With DFT (r2SCAN), we obtain for AuZnIn [#216] a real permittivity ε′ at 633 nm of -17 and an imaginary dielectric function ε2(633 nm) of 8.8.